{"formula": "1T-niobium(IV) sulfide", "case": "Ru dopant on a Nb site, 1/9 substitution", "xc": "rVV10", "substitution energy [eV]": 1.68}
{"formula": "Pb3S2Te", "sg": "No. 2", "case": "Sb dopant on a Te site, 1/4 substitution", "xc": "r2SCAN+rVV10", "remark": "doubtful: it includes the strain energy of another functional's geometry", "substitution energy [eV]": 1.53}
{"formula": "Pd2BaP2", "sg": "No. 67", "case": "Co dopant on a Pd site (4-fold site), 1/12 substitution", "xc": "PET-OMat-S (machine-learned potential)", "substitution energy [eV]": 0.40}
{"formula": "Ga3In2PAs4", "sg": "No. 8", "case": "Cd dopant on an In site (next to 3 As and 1 P), 1/6 substitution", "xc": "HSE06 hybrid DFT", "remark": "doubtful: it includes the strain energy of another functional's geometry", "substitution energy [eV]": 1.14}
{"formula": "Al4RhYGe2", "sg": "No. 166", "case": "Co dopant on a Rh site, 1/4 substitution", "xc": "MACE-MPA-0 (machine-learned potential)", "substitution energy [eV]": 0.92}
{"formula": "TiCuGe", "sg": "No. 139", "case": "Al dopant on a Ge site, 1/18 substitution", "xc": "DFT (PBEsol)", "substitution energy [eV]": 0.96}
{"formula": "BeMgSe2", "sg": "No. 8", "case": "Po dopant on a Se site (next to 1 Be), 1/24 substitution", "xc": "HSE06 hybrid DFT", "substitution energy [eV]": 1.89}
{"formula": "Mg2Mo3O8", "sg": "P63mc", "case": "Ga substituting for Mg (6-fold site), 1 in 4", "xc": "r2SCAN+D3(BJ)", "remark": "doubtful: this method may have relaxed the cell to another structure than the given one", "substitution energy [eV]": 2.24}
{"formula": "In3Y2LaTe6", "sg": "No. 12", "case": "Cl dopant on a Te site (site 2 of 2), 1/18 substitution", "xc": "r2SCAN+SOC", "remark": "doubtful: it includes the strain energy of another functional's geometry", "substitution energy [eV]": -0.36}
{"formula": "antiperovskite copper palladium nitride", "case": "Pt dopant on a Pd site, 1/8 substitution", "xc": "r2SCAN+SOC", "substitution energy [eV]": 0.45}
{"formula": "Zr3Nb2Sn3", "sg": "P63/mcm", "case": "Cd substituting for Sn, 1 in 12", "xc": "r2SCAN meta-GGA", "substitution energy [eV]": 1.32}
{"formula": "Ag3SbTe4", "sg": "No. 12", "case": "Po dopant on a Te site (next to 4 Ag and 2 Sb), 1/12 substitution", "xc": "DFT (PBEsol)", "substitution energy [eV]": 0.21}